According to DFT (r2SCAN), rhombohedral La2FeSnO6(11-20) [R-3, rhombohedral] (slab thickness = 5.8 Å) (remark: not the ground state) has a computed band gap Eg of 0.7 eV.
According to r2SCAN-L, cubic IrRhIn2 [Fm-3m, cubic] has a computed band gap Eg of 0.0 eV.
According to r2SCAN+D3(BJ), a sheet of NbMoS3Se [Pm] (4 layers) has a computed band gap Eg of 0.0 eV.
At the hybrid DFT (HSE06) level, YBiMo2N6 [C2/c] shows a computed band gap Eg of 2.2 eV.
At the DFT (r2SCAN) level, orthorhombic VTiSi4 [F222, orthorhombic] shows a computed band gap Eg of 0.0 eV.
According to HISS+SOC, Cs2PdH2 [Pnnm] has a computed band gap Eg of 2.7 eV.
According to hybrid DFT (HSE06), rhombohedral Rb4KH5(11-20) [R-3m, rhombohedral] (slab thickness = 6.2 Å) has a computed band gap Eg of 2.9 eV.
According to hybrid DFT (HSE06), tetragonal FeCu8(110) [I4/mmm, tetragonal] (slab thickness = 10.7 Å) (remark: not the ground state) has a computed band gap Eg of 0.0 eV.
At the HSE03 level, cubic Cu3Si(111) [Pm-3m, cubic] (slab thickness = 8.3 Å) shows a computed band gap Eg of 0.0 eV.
At the DFT (LDA) level, tetragonal Pt7AlGe2 [I4/mmm, tetragonal] shows a computed band gap Eg of 0.0 eV.
At the hybrid DFT (HSE06) level, triclinic InAl3Sb3As [P1, triclinic] shows a computed band gap Eg of 1.4 eV.
According to HSE12s, tetragonal MgSc4Al5 [P4/mmm, tetragonal] has a computed band gap Eg of 0.0 eV.
At the DFT (r2SCAN) level, the (100) surface of TiPd2Au4 [C2/m] (4.5 Å film) shows a computed band gap Eg of 0.0 eV.
At the DFT (LDA) level, trigonal ScPd2AgGa2 [P-3m1, trigonal] shows a computed band gap Eg of 0.0 eV.
According to BEEF-vdW, the (010) surface of Ba3MoO6 [C2/m] (12.1 Å film) (remark: doubtful: the cells may differ in a second way, such as a distortion that only some of them made, so their differences needn't come from the stated change) has a computed band gap Eg of 2.2 eV.
At the hybrid DFT (HSE06) level, tetragonal CdO(100) [I4/m, tetragonal] (slab thickness = 9.0 Å) shows a computed band gap Eg of 1.4 eV. Measurements on bulk CdO (Fm-3m) find an optical gap of 2.1 eV (mostly optical gaps, may exceed electronic gap).
At the DFT (PBEsol) level, monoclinic RuBiSb(010) [P2_1/c, monoclinic] (slab thickness = 6.8 Å) shows a computed band gap Eg of 0.0 eV.
According to HSE12s, a (010)-oriented slab of W5Ag (slab thickness ca. 14 Å, Miller indices {100} in the underlying cubic lattice, Ta substitution at the outermost W positions) has a computed band gap Eg of 0.0 eV.
According to DFT (PBEsol), Ba2HfO4 [I4/mmm] has a computed band gap Eg of 3.4 eV.
According to hybrid DFT (HSE06), a (10-10) film of Y3PdAl3Si2 (about 12 Å thick (on the ordered crystal's own axes), with Lu for the outermost Y) has a computed band gap Eg of 0.0 eV.
According to hybrid DFT (HSE06), a sheet of Pt2SSe2Te [P21] (1 layer) has a computed band gap Eg of 2.4 eV.
According to hybrid DFT (HSE06), orthorhombic RbKMg6Cd2P6 [Fmm2, orthorhombic] has a computed band gap Eg of 1.9 eV.
At the hybrid DFT (HSE06) level, tetragonal LiZnPO4(100) [I-4, tetragonal] (slab thickness = 4.7 Å) shows a computed band gap Eg of 5.6 eV.
At the hybrid DFT (HSE06) level, tetragonal Y3Au2Zn [P4/mmm, tetragonal] shows a computed band gap Eg of 0.0 eV.
According to DFT (LDA), orthorhombic Y2GeSb(001) [Cmcm, orthorhombic] (slab thickness = 4.1 Å) has a computed band gap Eg of 0.2 eV.
According to hybrid DFT (HSE06), Zn2SnSe2S2 [P2] has a computed band gap Eg of 1.7 eV.
According to hybrid DFT (HSE06), orthorhombic NbMo2Pt [Ama2, orthorhombic] has a computed band gap Eg of 0.0 eV.
According to DFT (PBEsol), orthorhombic Ag2CuZn3 [Cmmm, orthorhombic] has a computed band gap Eg of 0.0 eV.
At the DFT (LDA) level, tetragonal BaGa(100) [I4/mmm, tetragonal] (slab thickness = 14.6 Å) shows a computed band gap Eg of 0.0 eV.
At the HSE06+D3 level, a 2D sheet of monoclinic In2TeSe [Cm, monoclinic] (1L) shows a computed band gap Eg of 2.1 eV.
According to DFT (PBEsol), tetragonal Ti4Mo(100) [I4/m, tetragonal] (slab thickness = 3.6 Å) has a computed band gap Eg of 0.0 eV.
According to DFT (PBEsol), monoclinic MnPt2Cu6(100) [C2/m, monoclinic] (slab thickness = 5.3 Å) (remark: not the ground state) has a computed band gap Eg of 0.0 eV.